the gas-phase ligand exchange MoOCl4 + AlH(CH3)2 → MoH(O)Cl3 + Al(CH3)2Cl | transition-state theory with Eckart tunneling on r2SCAN-D4//ωB97X-D3(BJ) (remark: not checked against measurements; in ωB97M-V at 300 °C it's limited by collisions, so only an upper bound; a lower saddle may exist; overstated, as the saddle lies below the reactants) | log10 of the high-pressure-limit rate constant (cm³ molecule⁻¹ s⁻¹) at 100 °C -9.5 | log10 of the high-pressure-limit rate constant (cm³ molecule⁻¹ s⁻¹) at 200 °C -9.4 | log10 of the high-pressure-limit rate constant (cm³ molecule⁻¹ s⁻¹) at 300 °C -9.4 | log10 of the high-pressure-limit rate constant (cm³ molecule⁻¹ s⁻¹) at 400 °C -9.4
m-hafnium dioxide, complex formed by a substitutional nitrogen impurity at the oxygen site and a substitutional yttrium impurity at the hafnium site (NO–YHf), charge +4, at a 3-fold site of O, C1 symmetry, local vibrational mode: the highest of 3, mainly a stretch of O-N | RPBE at r2SCAN's lattice (remark: its lab check passed, but had no case like this) | harmonic vibrational frequency 1296 1/cm
the second intermediate in the aqueous cleavage of the Si-Si bond of Si(SiH3)2(OH)-SiH3 (a cluster model of silicon) by water, 6 further explicit waters, in pure water, associative path; at this point: with the bond broken and a new group on the center | ωB97M-V/SMD//B3LYP-D4 | IAO net charge q(Si) of the central atom 1.03 e | leaving-silicon IAO charge -0.25 e
cubic ruthenium monoaluminide (Pm-3m), unsupported (111) film with a thickness of 0.78 nm, made, 9 atomic planes, both outermost planes Al, [10-1] transport at 300 K, from projections onto atom-centered spheres | r2SCAN meta-GGA | fraction of the ballistic conductance carried by layer 1 from the top (Al) 2.9 % | fraction of the ballistic conductance carried by layer 2 from the top (Ru) 30.6 % | fraction of the ballistic conductance carried by layer 3 from the top (Al) 1.0 % | fraction of the ballistic conductance carried by layer 4 from the top (Ru) 15.2 % | fraction of the ballistic conductance carried by layer 5 from the top (Al) 0.7 %